First-principles data

monoclinic sodium hafnium sulfide (NaHf₅S₈) [P2/m] was studied in r²SCAN, where its shear modulus μ equals 34 GPa and its Young's modulus of elasticity equals 84 GPa.